DFT results

reaction Ru(CH3)Cp(CO)2* → Ru(CH3)(CO)2* + (Cp)* on Ru(0001) precovered with 7.5 CO per nm², 1.59 nm² cell by harmonic transition-state theory on optB88-vdW//rev-vdW-DF2 (remark: the same calculation in rev-vdW-DF2 missed its lab check on clean surfaces' barriers; the barrier may be too high, as the path starts above the reactants' lowest state; the path may rise further; only an estimate, as no saddle converged; may be too fast, as any rise to the separated fragments isn't counted) -> 200 °C forward rate constant, log10(k/s⁻¹) 0.1, 300 °C forward rate constant, log10(k/s⁻¹) 2.4, 400 °C forward rate constant, log10(k/s⁻¹) 4.0, log10 of the reactive sticking coefficient at 300 °C, neglecting site blocking by the layer 0.0
transfer of one chlorine atom from Al(CH<sub>3</sub>)<sub>2</sub>Cl* to the surface, leaving Al(CH<sub>3</sub>)<sub>2</sub>*, on CoAl(110) (Al/Co-terminated, 3.3 preadsorbed CH<sub>2</sub>CHCH<sub>2</sub>/nm²), 0.91 nm² cell by harmonic transition-state theory on RPBE//rev-vdW-DF2 (remark: the barrier may be too high, as the path starts above the reactants' lowest state; the layer rearranges into a higher form than its reference, and a lower one may exist; no saddle, and the path may rise further; may be too fast, as any rise to the separated fragments isn't counted; the reactant is unbound in this method, so this means little) -> 200 °C forward rate constant, log10(k/s⁻¹) 6.5, 300 °C forward rate constant, log10(k/s⁻¹) 7.5, 400 °C forward rate constant, log10(k/s⁻¹) 8.2
the reaction Mo(C6H6)2* + O* → Mo(cyclo[CCHCHCHCHCH])(C6H6)* + OH* on Mo(110) precovered with 9.1 O per nm², 1.75 nm² cell by harmonic transition-state theory on RPBE//rev-vdW-DF2 (remark: the barrier may be far too high, as the path may not begin at the reactant's lowest pose; may be too fast, as any rise to the separated fragments isn't counted) -> log10 of the forward rate constant in s⁻¹ at 200 °C, per site at unit coverages -2.4, log10 of the forward rate constant in s⁻¹ at 300 °C, per site at unit coverages 0.2, log10 of the forward rate constant in s⁻¹ at 400 °C, per site at unit coverages 2.1
the reaction IrF6* → IrF5* + F* on Al/Ir-terminated IrAl(110) precovered with 7.8 H per nm², 1.02 nm² cell by harmonic transition-state theory on r²SCAN+rVV10//rev-vdW-DF2 (remark: the same calculation in rev-vdW-DF2 missed its lab check on clean surfaces' barriers; the layer rearranges into a higher form than its reference, and a lower one may exist; an adsorbed state may be short-lived; may be too fast, as any rise to the separated fragments isn't counted) -> 200 °C forward rate constant, log10(k/s⁻¹) 12.3, 300 °C forward rate constant, log10(k/s⁻¹) 12.3, 400 °C forward rate constant, log10(k/s⁻¹) 12.3
reaction Zr(CH3CH(CH2)CH3)Cp2Cl* + H* → ZrCp2Cl* + CH3CH(CH3)CH3* on Al-terminated D023-ZrAl3(110) by harmonic transition-state theory on r²SCAN+rVV10//rev-vdW-DF2 (remark: the same calculation in rev-vdW-DF2 missed its lab check on barriers; the saddle is only one stage's, and another may be higher; DFT didn't follow the whole path) -> log10 of the forward rate constant in s⁻¹ at 200 °C, per site at unit coverages -1.6, log10 of the forward rate constant in s⁻¹ at 300 °C, per site at unit coverages 1.0, log10 of the forward rate constant in s⁻¹ at 400 °C, per site at unit coverages 2.8, log10 of the reverse rate constant in s⁻¹ at 300 °C, per site at unit coverages -7.2
dissociation of adsorbed Ir(CH<sub>2</sub>CHCH<sub>2</sub>)<sub>3</sub> into adsorbed Ir(CH<sub>2</sub>CHCH<sub>2</sub>)<sub>2</sub>(CH<sub>2</sub>CCH<sub>2</sub>) and H on O-precovered Ir(211) (7.7 O atoms per nm²), 1.82 nm² cell by harmonic transition-state theory on r²SCAN+rVV10//rev-vdW-DF2 (remark: the same calculation in rev-vdW-DF2 missed its lab check on clean surfaces' barriers; may be too fast, as any rise to the separated fragments isn't counted) -> 200 °C forward rate constant, log10(k/s⁻¹) 9.5, 300 °C forward rate constant, log10(k/s⁻¹) 9.9, 400 °C forward rate constant, log10(k/s⁻¹) 10.2, log10 of the reactive sticking coefficient at 300 °C, neglecting site blocking by the layer 0.0
the reaction CH3CH(CH3)NH* → CH3CH(CH3)N* + H* on Co/Si-terminated CoSi2(110) by harmonic transition-state theory on RPBE//rev-vdW-DF2 -> 200 °C forward rate constant, log10(k/s⁻¹) 2.6, 300 °C forward rate constant, log10(k/s⁻¹) 4.4, 400 °C forward rate constant, log10(k/s⁻¹) 5.8, log10 of the reverse rate constant in s⁻¹ at 300 °C, per site at unit coverages 4.5
reaction Al(dmap)Cl* → AlCl* + dmap* on Al-terminated Ni2Al3(10-11), dmap: 1-dimethylamino-2-propoxide by harmonic transition-state theory on r²SCAN+rVV10//rev-vdW-DF2 (remark: the same calculation in rev-vdW-DF2 missed its lab check on barriers; DFT didn't follow the whole path) -> 200 °C forward rate constant, log10(k/s⁻¹) -2.0, 300 °C forward rate constant, log10(k/s⁻¹) 0.6, 400 °C forward rate constant, log10(k/s⁻¹) 2.4, log10 of the reverse rate constant in s⁻¹ at 300 °C, per site at unit coverages 0.3
I elimination from cyclo[CH(SiI)CHCHCHCH]* to cyclo[CH(Si)CHCHCHCH]* + I* on HfSi(210) with Si termination (axes b < c < a) by harmonic transition-state theory on RPBE//rev-vdW-DF2 -> 200 °C forward rate constant, log10(k/s⁻¹) 9.8, 300 °C forward rate constant, log10(k/s⁻¹) 10.2, 400 °C forward rate constant, log10(k/s⁻¹) 10.6, log10 of the reverse rate constant in s⁻¹ at 300 °C, per site at unit coverages 11.5
reaction Ni(iPr-dad)2* → Ni(iPr-dad)* + iPr-dad* on Ni/Si-terminated NiSi(111) precovered with 2.6 H per nm², 1.54 nm² cell, iPr-dad: 1,4-diisopropyl-1,4-diazabutadiene by harmonic transition-state theory on rev-vdW-DF2 (remark: this method missed its lab check on clean surfaces' barriers; the layer rearranges into a higher form than its reference, and a lower one may exist; DFT didn't follow the whole path; the saddle is mainly another motion than the bond's breaking; may be too fast, as any rise to the separated fragments isn't counted) -> 200 °C forward rate constant, log10(k/s⁻¹) 2.0, 300 °C forward rate constant, log10(k/s⁻¹) 3.7, 400 °C forward rate constant, log10(k/s⁻¹) 5.0
AlCl₄* → AlCl₃* + Cl* step on the (001) face of Al/Cu-terminated η2-CuAl, indexed with b < c < a by harmonic transition-state theory on RPBE//rev-vdW-DF2 -> 200 °C forward rate constant, log10(k/s⁻¹) 12.6, 300 °C forward rate constant, log10(k/s⁻¹) 12.7, 400 °C forward rate constant, log10(k/s⁻¹) 12.7, log10 of the reverse rate constant in s⁻¹ at 300 °C, per site at unit coverages 6.7
the reaction Si2H6* → 2 SiH3* on Si-terminated TaSi2(10-12) precovered with 6.5 I per nm², 1.53 nm² cell by harmonic transition-state theory on RPBE//rev-vdW-DF2 (remark: the surface itself rearranges; an adsorbed state may be short-lived; the layer rearranges into a higher form than its reference, and a lower one may exist; the search may have missed a lower arrangement of the layer; no saddle, and the path may rise further; the reactant is unbound in this method, so this means little) -> 200 °C forward rate constant, log10(k/s⁻¹) -20.4, 300 °C forward rate constant, log10(k/s⁻¹) -15.3, 400 °C forward rate constant, log10(k/s⁻¹) -11.7